Calculated properties

FeNiIr4Ga2 (P4/mmm)
functional: r²SCAN
zz component of the Ir electric-field-gradient tensor in its principal axis system: 0.40 ×10²¹ V/m²
Ir quadrupolar asymmetry parameter ηQ: 0.98
Ir NQCC (absolute value): 7.82 MHz
highest zero-field quadrupole resonance frequency of the Ir nuclei: 4.49 MHz

Ca6Au2N3Cl (P-3m1)
functional: r²SCAN
zz component of the Au electric-field-gradient tensor in its principal axis system: 15.9 ×10²¹ V/m²
Au quadrupolar asymmetry parameter ηQ: 0.00
Au NQCC (absolute value): 210 MHz
highest zero-field quadrupole resonance frequency of the Au nuclei: 105 MHz

BaYAu2 (P4/mmm)
functional: r²SCAN
zz component of the Au electric-field-gradient tensor in its principal axis system: -7.06 ×10²¹ V/m²
Au quadrupolar asymmetry parameter ηQ: 0.00
Au NQCC (absolute value): 93.4 MHz
highest zero-field quadrupole resonance frequency of the Au nuclei: 46.7 MHz

BaSrPtAu (P3m1)
functional: r²SCAN
zz component of the Pt electric-field-gradient tensor in its principal axis system: -38.9 ×10²¹ V/m²
Pt quadrupolar asymmetry parameter ηQ: 0.00
zz component of the Au electric-field-gradient tensor in its principal axis system: -48.5 ×10²¹ V/m²
Au quadrupolar asymmetry parameter ηQ: 0.00

TaV2Pt (Ama2)
functional: r²SCAN
zz component of the Pt electric-field-gradient tensor in its principal axis system: -3.74 ×10²¹ V/m²
Pt quadrupolar asymmetry parameter ηQ: 0.24

Ca2NbIr3 (P63/mmc)
functional: r²SCAN
zz component of the Ir electric-field-gradient tensor in its principal axis system: 32.6 ×10²¹ V/m²
Ir quadrupolar asymmetry parameter ηQ: 0.27
Ir NQCC (absolute value): 643 MHz
highest zero-field quadrupole resonance frequency of the Ir nuclei: 325 MHz

Pd9Au2Sb (P4/mmm)
functional: r²SCAN
zz component of the Au electric-field-gradient tensor in its principal axis system: 1.90 ×10²¹ V/m²
Au quadrupolar asymmetry parameter ηQ: 0.00
Au NQCC (absolute value): 25.2 MHz
highest zero-field quadrupole resonance frequency of the Au nuclei: 12.6 MHz

AuSbSe (Pc)
functional: r²SCAN+rVV10
zz component of the Au electric-field-gradient tensor in its principal axis system: 25.8 ×10²¹ V/m²
Au quadrupolar asymmetry parameter ηQ: 0.34
Au NQCC (absolute value): 341 MHz
highest zero-field quadrupole resonance frequency of the Au nuclei: 174 MHz